When Si3CGe2 in P3m1, No. 156 (+3% biaxial strain in the (0001) plane, other dimensions held) is calculated with GFN1-xTB (tight binding), the density of states N(E) averaged over approximately EF ± 0.2 eV is 0.050 states/eV per atom, the E_strain is 20.76 meV/atom and the average in-plane stress (tensile positive) is 6.282 GPa. When the iron nitride Fe4N in Pm-3m, No. 221 is calculated with DFT (PBE), the density of states N(E) averaged over approximately EF ± 0.2 eV is 0.877 states/eV per atom, the DOS spin polarization near EF is -66.08 % and the maximum spin magnetic moment on a single atom is 2.943 Bohr magnetons. Experimentally, it has an ordered moment of 2.01 μB (γ', for Fe, Fe(II) face-centre site, neutron or hyperfine field). When ZrCoSi4 in Amm2 is calculated with DFT (LDA), the density of states N(E) averaged over approximately EF ± 0.2 eV is 0.544 states/eV per atom. When Zr3CN2 in P-3m1, No. 164 (-0.75% biaxial strain in the (11-20) plane) is calculated with rev-vdW-DF2, the density of states N(E) averaged over approximately EF ± 0.2 eV is 0.302 states/eV per atom. We ran DFT (r2SCAN) on MnP-type IrSi in Pnma, No. 62 (+6.75% shear strain between [100] and [010]) and found that its density of states N(E) averaged over approximately EF ± 0.2 eV is 0.350 states/eV per atom, its E_strain is 20.00 meV/atom and its shear stress is 6.349 GPa. We ran PW91 on the Ni-Al compound NiAl in Pnma, No. 62 and found that its density of states N(E) averaged over approximately EF ± 0.2 eV is 0.381 states/eV per atom. We ran DFT (PBEsol) on the palladium platinum phosphide PdPtP in P-62m, No. 189 (on the lattice of PdNiP) and found that its density of states N(E) averaged over approximately EF ± 0.2 eV is 0.501 states/eV per atom. When the tin lead silicide Sn2PbSi in P-4m2, No. 115 is calculated with DFT (PBEsol), the density of states N(E) averaged over approximately EF ± 0.2 eV is 0.130 states/eV per atom, the Voigt–Reuss–Hill shear modulus is 20.59 GPa, the VRH Young's modulus is 53.53 GPa, the second-order elastic constant C11 is 74.44 GPa, the second-order elastic constant C12 is 24.24 GPa and the second-order elastic constant C13 is 34.52 GPa. We ran DFT (LDA) on KTiPCl in R3m (remark: doubtful) and found that its density of states N(E) averaged over approximately EF ± 0.2 eV is 0.596 states/eV per atom and its DOS spin polarization near EF is 58.06 %. We ran PBE+D4 on In2SbBr in P-6m2, No. 187 (at 4 GPa) and found that its density of states N(E) averaged over approximately EF ± 0.2 eV is 0.371 states/eV per atom. When the Zr-Cd compound ZrCd2 in I4/mmm, No. 139 is calculated with DFT (PBE), the density of states N(E) averaged over approximately EF ± 0.2 eV is 0.643 states/eV per atom and the ⟨vF⟩ is 5.362 10⁵ m/s. We ran DFT (r2SCAN) on the Co-Au compound Co3Au in Pm-3m, No. 221 and found that its density of states N(E) averaged over approximately EF ± 0.2 eV is 0.707 states/eV per atom, its ⟨vF⟩ is 3.819 10⁵ m/s, its DOS spin polarization near EF is -64.74 % and its maximum spin magnetic moment on a single atom is 1.939 Bohr magnetons.